Simulation summary

Formula & Space group & System & Theory & Remark & Result & lab value \\
\hline
CaSnTeO₆(10-10) & P-31c, #163 & terminated by Sn (out of SnTe), with 2 O, 2 O, Te (out of SnTe) and 2 O beneath, from the bulk band edges & r2SCAN & - & ionisation energy 5.5 eV & - \\
monoclinic HfO2 & P21/c & C on O's site next to In on Hf's site & PBE0 & - & metastable trap level E_t − E_v (+1/0) 3.47 eV; metastable trap level E_t − E_v (−2/−3) 3.65 eV & - \\
ZnSc2O4 & Fd-3m & (111) surface, ending in half a plane of Sc over Zn, from the bulk band edges & HSE06 & - & E_vac − E_CBM 0.2 eV & - \\
FeB-type TiSi & Pnma & dilute Bi solute & r2SCAN & it replaces Si; with a chemical potential of -0.59 eV for the replaced atom & dissolution energy from the elemental solute 2.84 eV & - \\
Ba₂ScInS₅(010) & Cmc2₁, #36 & S-terminated, with InS beneath & r²SCAN+rVV10 & - & occupied surface-state level above the bulk VBM 0.70 eV; isotropic surface stress f (tensile positive) 0.6 N/m & - \\
Mg₂TaN₃ & C2/m, #12 & Cr-for-Mg substitution, 2d site at (0, 0.5, 0.5) & HSE06 & further charges may be stable & trap level E_t − E_v (+2/+1) 0.03 eV; trap depth E_c − E_t (+2/+1) 2.10 eV & - \\
C12H12Br3N2Sb & P-1 & (001) surface, ending in Br over 2 H, from the bulk band edges & HSE06 & - & E_vac − E_CBM 2.6 eV & - \\
MnNi₂Al₃(100) & P4/mmm, #123 & MnNi₂-terminated, with 3 Al beneath and, on the other side, terminated by 3 Al, with MnNi₂ beneath & r2SCAN & - & mean specific surface energy 2.31 J/m^2; average tensile surface stress (τ_11 + τ_22)/2 2.2 N/m & - \\
Cu₄NiSi₂S₇ & P1, #1 & neutral vacancy on the Cu sublattice, 1a position, fractional coordinates 0.42, 0.85, 0.3, copper-rich environment & r2SCAN & - & formation energy of the unrelaxed defect 0.69 eV & - \\
monoclinic ZrO₂ & - & Ti-C pair (Ti_Zr–C_O) & r2SCAN & the host may rearrange around C_O–Ti_Zr(+6); C_O–Ti_Zr(+6) may not be converged; C_O(+6) may not be converged & binding energy of the complex ((C_O–Ti_Zr)⁺⁶ from C_O⁺⁶ + Ti_Zr⁰, positive if bound) 0.70 eV & - \\
Mo2O4(P2O7) & Pnma & interstitial H & r²SCAN with HSE06 band edges & - & ZPL position for hole capture by a center of charge 0 3.25 eV; E_rel (h⁺ capture at q = 0) 0.77 eV; mean phonon energy ħω for hole capture at q = 0 111 meV; ΔE_b (classical, nonradiative hole capture, q = 0) 2.00 eV; peak emission energy E_em for hole capture at charge 0 (if radiative) 2.48 eV; emission FWHM at 300 K for hole capture in charge state 0 0.70 eV & - \\
CuAsO₄ & C2/m, #12 & interstitial H atom & r²SCAN+rVV10 with HSE06 band edges & - & number of unpaired electrons in the +1 charge state 0.00; number of unpaired electrons in the 0 charge state 1 & - \\
NaLi3SiO4 & I41/a & Li vacancy, site 16f at 0.0 0.39 0.32 & HSE06 & further charges may be stable & trap level E_t − E_v (0/−1) 0.84 eV; trap depth E_c − E_t (0/−1) 5.64 eV & - \\
Sr₂RhIrO₆(001) & C2/m, #12 & O-terminated, with Rh beneath and, on the other side, SrO-terminated, with O and Ir beneath & r2SCAN & - & mean specific surface energy 1.56 J/m^2; average tensile surface stress (τ_11 + τ_22)/2 0.1 N/m & - \\
Rb₄CuSi₂O₇(01-1) & P-1, #2 & O-terminated, with Rb beneath & r2SCAN & - & isotropic surface stress f (tensile positive) 0.5 N/m & - \\
PrV2Al20 & Fd-3m & (100) surface, ending in Pr (out of PrAl4) over 4 Al & r2SCAN & - & work function Φ 3.6 eV & - \\
double perovskite NaLa₂OsO₆(11-3) & - & O-terminated, with 2 O beneath & r2SCAN & - & specific surface energy 1.1 J/m^2 & - \\
Ba₂P₂Se₆ & P2₁/c, #14 & Br-for-Se substitution, 4e (0.33, 0.52, 0.26) & r²SCAN+rVV10 with HSE06 band edges & - & number of unpaired electrons in the +1 charge state 0.00; number of unpaired electrons in the 0 charge state 1; number of unpaired electrons in the -1 charge state 0.00 & - \\
Y₃InC(110) & Pm-3m, #221 & terminated by half a layer of Y, with YInC beneath & r2SCAN & - & outward relaxation of surface Y atoms relative to the slab center -0.46 Å & - \\
L10 NiPt & P4/mmm & dilute Cu solute & r2SCAN & it replaces Ni & ΔH_soln (at solute saturation) 0.00 eV; ΔV 1.1 Å³ per solute atom & - \\
FeV₂Se₄(20-1) & Cm, #8 & Se-terminated, with Se and V beneath, from the bulk band edges & r2SCAN & - & E_vac − E_CBM 5.0 eV & - \\
ZrRhSi(101) & Pnma, #62 & ZrSi-terminated, with Zr beneath & r2SCAN & - & outward relaxation of surface Zr atoms relative to the slab center -0.11 Å; outward relaxation of surface Si atoms relative to the slab center -0.04 Å & - \\
MgCdSi2P4 & I-4 & (101) surface, ending in half a plane of P over Mg, from the bulk band edges & r2SCAN & - & ionisation energy 5.1 eV & - \\
ScSbTe₃ & Pnma, #62 & Zr-for-Sc substitution & r²SCAN+rVV10 with HSE06 band edges & - & number of unpaired electrons in the +1 charge state 0.00; number of unpaired electrons in the 0 charge state 1; number of unpaired electrons in the -1 charge state 2 & - \\
LaCuZnP₂(10-12) & P3m1, #156 & P-terminated, with Zn beneath, from the bulk band edges & HSE06 & - & ionisation energy 4.3 eV & - \\
tetragonal YOF(001) & - & terminated by half a layer of F, with Y beneath, from the bulk band edges & r2SCAN & - & E_vac − E_CBM 1.6 eV & - \\
antiperovskite Co₃AlC(110) & - & terminated by half a layer of Co, with CoAlC beneath & r2SCAN & - & specific surface energy 2.5 J/m^2 & - \\
Ge & - & As on a lattice site & HSE06 & further charges may be stable & trap level E_t − E_v (+1/0) 0.77 eV; trap depth E_c − E_t (+1/0) 0.00 eV & Ge (Fd-3m): defect level below the conduction band = 0.013 eV (for As, donor, substitutional), defect level below the conduction band = 14.04 meV (for As, donor) \\
MgB₄O₇(210) & Cmcm, #63 & terminated by O (out of B₃O₆), with BO, B₂O₃ (out of B₃O₆), Mg, BO₃ (out of B₃O₆), BO, B₃O₅ (out of B₃O₆) and Mg beneath, from the bulk band edges & r2SCAN & - & ionisation energy 8.6 eV & - \\
HP-clinoenstatite MgSiO₃ & - & Si antisite on the Mg site, 4e (0, 0.1, 0.25) & HSE06 & further charges may be stable & trap level E_t − E_v (+2/0) 4.75 eV; trap depth E_c − E_t (+2/0) 1.89 eV & - \\
CaBi₂O₄ & C2/m, #12 & O self-interstitial, Δμ at the growth limit of lowest defect ΔH_f & r²SCAN with HSE06 band edges & - & defect formation energy at mid-gap 1.57 eV & - \\
Ni₀.₈₇₅Mg₀.₁₂₅MoO₄ & P2/c, #13 & randomly substituted solid solution & HSE06 & - & theoretical band gap 3.3 eV & - \\